DFT results

With transition-state theory on HSE06-D3(BJ)//r²SCAN+rVV10, we obtain for the reaction H2(g) + Cl* → H* + HCl(g) (exchange with a surface group; the molecule's H atom bonds to the surface group's Cl atom, and the rest of the molecule stays on the surface) at a surface Ga atom on otherwise clean GaP(001)-2×4 with mixed dimers (a neighbouring P bears H, 2.36 nm² cell) (remark: not checked against measurements) a log10 of the reaction rate per free site (s⁻¹) from the gas phase at 1 Torr and 400 °C of -5.2, a log10 of the reaction rate per free site (s⁻¹) from the gas phase at 1 Torr and 550 °C of -3.6 and a log10 of the reaction rate per free site (s⁻¹) from the gas phase at 1 Torr and 700 °C of -2.5. With PBEsol + defect scattering theory, we obtain for interstitial N next to a vacancy of Al in Al2Y [Fd-3m] (remark: not checked against measurements) a residual resistivity per atomic percent in the dilute limit of 53.9 μΩ cm per at.%. Calculations on the reaction of CrO2Cl2 with N2H4 to form CrO2(NH2NH)Cl and HCl in the gas phase with PBE0-D3(BJ)//ωB97X-D3(BJ) (remark: the same calculation in ωB97M-V missed its lab check on transition metals' reaction enthalpies) yield a ΔH_rxn at 298 K of -9.6 kJ mol⁻¹. Calculations on an In atom (with a share of the trapped electrons; neighbours O at 2.12, 2.19 and 2.29 Å; nearest metal Zn at 2.90 Å; 3.8 Å from the defect) at interstitial H (charge -1; as a hydroxyl; nearest metals Zn at 2.3 Å, Zn at 2.5 Å, In at 2.8 Å, Zn at 3.3 Å and In at 3.3 Å) in amorphous In-Zn oxide (In:Zn = 1:1) with HSE06 ΔSCF on r²SCAN geometries (remark: not checked against measurements; a learned potential made the glass; it may ionize in a larger cell; metals trap two of the electrons, and in HSE06 such forms are almost never as stable as charge +1; without the cell's charged background, about 0.2 eV higher per unit of positive charge) yield an In 3d binding energy relative to the average for indium in the defect-free film of -1.18 eV. Calculations on the reaction Ir(C2H4)(Cp)* → Ir(C2H4)* + (Cp)* on Ir(100) with harmonic transition-state theory on optB88-vdW//rev-vdW-DF2 (remark: the same calculation in rev-vdW-DF2 missed its lab check on barriers; an adsorbate's ring lies on the surface, and has nearly left its metal) yield a decadic logarithm of the forward rate coefficient in s⁻¹ at 200 °C of 6.4, a decadic logarithm of the forward rate coefficient in s⁻¹ at 300 °C of 7.5 and a decadic logarithm of the forward rate coefficient in s⁻¹ at 400 °C of 8.3. Calculations on the reaction CCHCHO* → CHCHC* + O* on Pt(111) with harmonic transition-state theory on r²SCAN+rVV10//rev-vdW-DF2 (remark: the same calculation in rev-vdW-DF2 missed its lab check on barriers) yield a decadic logarithm of the forward rate coefficient in s⁻¹ at 200 °C of -8.0, a decadic logarithm of the forward rate coefficient in s⁻¹ at 300 °C of -4.3, a decadic logarithm of the forward rate coefficient in s⁻¹ at 400 °C of -1.8 and a log10 of the reverse rate constant in s⁻¹ at 300 °C, per site at unit coverages of 1.4. Calculations on a defect pair of an O vacancy defect and S replacing O in monoclinic HfO2 [No. 14] (charge -2, on the O site with 3 Hf at 2.04 to 2.14 Å, atom: S with 4 Hf at 2.39 to 2.50 Å and 6 O at 2.54 to 3.04 Å, part of the defect) with r²SCAN yield a S Bader charge q (ground state) of -1.34 e. Calculations on a Ti atom (in I3Ti; bonded to 3 I, and to Cl of the surface) of reacted TiI4 (split into ClI3Ti (with Cl from the slab, with no bond to the surface) and I (on Si)) on Si(100)-(2×1):Cl with Cl–Si–Si–Cl dimers (surface concentration Γ = 0.85 nm⁻²) with PBEsol ΔSCF on r²SCAN+rVV10 geometries (remark: not checked against measurements; other products may be lower; less sure, as electrons probably drifted into a level that the hole pulls down; less sure for a transition metal in a compound) yield a core-level Ti 2p3/2 binding-energy shift (relative to Ti bonded to 4 I in gaseous titanium tetraiodide) of -0.72 eV.